DFT results

Na3LiC4N4 (Pm); PET-OMat-S+D3(BJ) (machine-learned potential) (remark: doubtful: it relaxed to a cell whose proportions differ from the given one's by over 8%); maximum zone-centre vibrational frequency of the computational cell 2138 1/cm; formation energy referenced to the Pnma phases of LiCN and NaCN 8.011 meV atom⁻¹
ordered CuI0.75Cl0.25 (P-43m); GFN1-xTB (tight binding); maximum zone-centre vibrational frequency of the computational cell 212.1 1/cm; formation energy referenced to the F-43m phases of CuI and CuCl 17.68 meV atom⁻¹
Ca6HfSe8 (Fm-3m); DFT (PBEsol); maximum zone-centre vibrational frequency of the computational cell 262.3 1/cm; ν_H 0.231; longitudinal sound velocity v_l (polycrystalline) 4.413 km s⁻¹; transverse elastic wave velocity in the polycrystal 2.611 km s⁻¹; Debye characteristic temperature from elastic data 289.3 K
BiSb3O2S4 (Cm); SevenNet-0 (machine-learned potential); maximum zone-centre vibrational frequency of the computational cell 584.3 1/cm; formation energy referenced to the C2/m phases of Bi2OS2 and Sb2OS2 20.21 meV atom⁻¹
RaPtBr3Cl3 (Cm); PET-MAD-S 1.6 (machine-learned potential); maximum zone-centre vibrational frequency of the computational cell 287.6 1/cm; formation energy referenced to the R-3m phases of RaPtCl6 and RaPtBr6 8.844 meV atom⁻¹
Ba3BiAsS8 (P3m1); PET-OMat-S (machine-learned potential); maximum zone-centre vibrational frequency of the computational cell 417.1 1/cm
CmCdO2 (P4/mmm); PBEsol+U; maximum zone-centre vibrational frequency of the computational cell 271.9 1/cm; max. atomic spin moment m_s 6.507 Bohr magnetons
In6P4SbAs (Pm); GFN1-xTB (tight binding); maximum zone-centre vibrational frequency of the computational cell 343.2 1/cm
MnV3Cr3Ru (Pmmm); DFT (r2SCAN); maximum zone-centre vibrational frequency of the computational cell 336.1 1/cm; ν_H 0.294; longitudinal sound velocity v_l (polycrystalline) 7.330 km s⁻¹; transverse elastic wave velocity in the polycrystal 3.960 km s⁻¹; Debye characteristic temperature from elastic data 572.8 K
Li3Al2GaO6 (Cm); DFT (r2SCAN); maximum zone-centre vibrational frequency of the computational cell 890.3 1/cm; formation energy referenced to the R3m phases of LiAlO2 and LiGaO2 -2.946 meV atom⁻¹
CuAu3In8 (P422); PET-MAD-S 1.6 (machine-learned potential); maximum zone-centre vibrational frequency of the computational cell 153.5 1/cm; formation energy referenced to the I4/mcm phases of AuIn2 and CuIn2 0.449 meV atom⁻¹
Ti2GeO6 (C222); MACE-MPA-0 (machine-learned potential); maximum zone-centre vibrational frequency of the computational cell 925.1 1/cm